Computed values

The N(O)–Ge(Ga) complex in monoclinic Ga2O3 (charge +1, spin 1/2, on the Ga site with 4 O at a mean 1.84 Å and the O site with 3 Ga at a mean 1.87 Å, about C1 symmetry, nucleus: Ga with 4 O at 1.83 to 1.86 Å, 3.42 Å from the atom with the most spin) was studied in HSE06 (remark: the isotropic part lacks core polarization), where its ⁶⁹Ga principal hyperfine coupling constant (smallest in magnitude) equals -6.58 MHz, its intermediate-magnitude principal value of the ⁶⁹Ga hyperfine tensor equals -7.70 MHz and its principal value of A(⁶⁹Ga) with the greatest magnitude equals -7.78 MHz.
Within HSE06, Mn(Ti) in anatase (TiO2) (charge +1, spin 2, about Cs symmetry, nucleus: Mn with 6 O at 1.84 to 1.94 Å, part of the defect and with the most spin) (remark: transition-metal guests' couplings missed their lab check; a lower, rearranged state exists; a state with opposed spins is lower; the ground state is unsure; the orbital term is left out, and may be large) is found to have an isotropic hyperfine constant a of ⁵⁵Mn of -103 MHz and a uniaxial hyperfine parameter b of manganese-55 (defined by A∥ = a + 2b) of 2.07 MHz.
the aqueous cleavage of the Si-Si bond of Si(NH2)3-SiH3 (a cluster model of silicon-rich nitride) by water (associative pathway in pure water, 3 extra explicit H2O) was studied in r2SCAN-D4/SMD//B3LYP-D4 (remark: this method missed its lab check), where its ΔG of the product complex vs. separated reactants (25 °C) equals -127.5 kJ mol⁻¹.
Within r²SCAN, Mg on B's site next to a vacancy of N in h-BN (P63/mmc) (at the measured lattice, charge 0) (remark: the vacancy's electrons may be shared out unevenly) is found to have an average Bader charge of 2 N atoms 3.1 Å from the defect center of -2.24 e, an average Bader charge of 2 B atoms 3.3 Å from the defect center of 2.22 e and an average Bader charge of 2 B atoms 3.5 Å from the defect center of 2.21 e.
The reaction Si-F + H2S → Si-SH + HF of one molecule with one Si-F bond in FSG (SiOF) with 7 at.% F (modeled as Si36F8O68) (r(Si–F) = 1.58 Å, one bond selected for low ETS, attacked Si CN = 1 (F) + 3 (O), leaving F CN = 1 (Si)) was studied in transition-state theory on r2SCAN+rVV10 (remark: not checked against measurements; the glass is a bond-switching model; no tunnelling or back reaction), where its log₁₀(k0/s⁻¹) at 25 °C, with the zero-point term absorbed into the prefactor k0 equals 12.1, its base-10 logarithm of the unimolecular rate constant in s⁻¹ for reaction of the pre-reactive complex at 400 °C equals -3.6, its log10(r/s⁻¹) for the per-bond rate r at 400 °C and an equilibrium gas pressure of 1 bar equals -6.3, its log₁₀(k0/s⁻¹) at 400 °C, with the zero-point term absorbed into the prefactor k0 equals 11.4, its base-10 logarithm of the unimolecular rate constant in s⁻¹ for reaction of the pre-reactive complex at 900 °C equals 2.6 and its log10(r/s⁻¹) for the per-bond rate r at 900 °C and an equilibrium gas pressure of 1 bar equals -1.2.
Within r2SCAN+rVV10 with HSE06 band edges, Au(Bi) in alpha-Bi2Se3 (remark: this method missed its lab check on levels) is found to have a ZPL energy for electron capture by the +2 charge state of 0.42 eV, a reorganisation energy λ for electron capture by a centre of charge +2 of 0.22 eV, a ⟨ħω⟩ (e⁻ capture, initial q = +2) of 16 meV, a HR factor S, lower limit (e⁻ capture, charge state +2) of 13.9 and a classical energy barrier to non-radiative electron capture by the defect in charge state +2 of 0.04 eV.
The H(i)–Mg(Al) complex in 2H-AlN (M_tot = 1 μ_B at q = +1, M_tot = 0 μ_B at q = 0) was studied in HISS (remark: such values missed their lab check), where its E_rel (q = +1, from the q = 0 geometry) equals 0.82 eV, its S (q = +1, from the q = 0 geometry) equals 14, its energy of the effective phonon mode at charge +1, 1D configuration coordinate for the +1/0 transition equals 52 meV, its E_rel (q = 0, from the q = +1 geometry) equals 1.05 eV, its S (q = 0, from the q = +1 geometry) equals 15 and its energy of the effective phonon mode at charge 0, 1D configuration coordinate for the +1/0 transition equals 64 meV.
A top Si atom (originally bonded to 4 O) carrying 2 acnac (the surface has 2 H on its O atoms; acnac = 4-iminopent-2-en-2-olate) on a-SiO2 with 1.4 free OH/nm² (in-plane supercell area: 1.45 nm2) was studied in r2SCAN+rVV10 (remark: a state may be metastable; another Si also takes a fifth neighbour, which the equation doesn't show; one patch of a glass that a learned potential made; the site is in a strained three-membered ring; the surface is metastable, as it has a lower form), where its outward atomic displacement of Si equals 1.52 Å and its number of bonds anchoring the silicon atom to the surface that remain equals 1.
Ni(i) in MgAl2O4 spinel was studied in HSE06 (remark: a lower state may be missing; less sure for a partly filled d or f shell; a charge may not be stable; the carriers may be the host's own; the host's gap may be too narrow; this method missed its lab check), where its (+3/+2) thermodynamic transition level above the valence band edge equals 0.15 eV and its (+3/+2) thermodynamic transition level below the conduction band edge equals 7.04 eV.
The Mg(In)–Ga(In) complex in c-In2O3 (charge 0, spin 1/2, on the In site with 6 O at a mean 2.18 Å and the In site with 6 O at a mean 2.19 Å, about C1 symmetry, nucleus: In with 6 O at 2.13 to 2.29 Å, 4.7 Å from the atom with the most spin) was studied in PBEsol on HSE06 geometries (remark: a lower, rearranged state exists), where its indium-115 quadrupole coupling constant eQV_zz/h equals -85.2 MHz and its integrated spin magnetization in the atom's Voronoi volume equals 0.004 electrons.
Within r2SCAN+rVV10 in VASP, rhenium cluster (n = 4) on a monolayer MoS2 support (no reaction with the surface) (remark: this method missed its lab check; rests on an intact structure that is metastable against reacting with the surface) is found to have an energy change on going from the flat-lying to the heaped or upright form of -1.58 eV.
Within TASK, defect complex of an oxygen vacancy and an added nitrogen atom near the a-SiO2/a-InGaZnO4 heterointerface (model 2) (a-InGaZnO4 side of interface 1, d = 1.2 Å) (remark: one site in one model; a metastable level in HSE06; the glass itself may hold the carrier; the defect moves or rebonds away from this site; a nearby site is lower; a lower state of another sort isn't counted; includes a wider rearrangement of the stack; an unsure charge correction; its depth differs with its charge; the same calculation in HSE06 missed its lab check) is found to have a +4/+3 CTL referenced to the VBM of amorphous InGaZnO4 of 2.32 eV.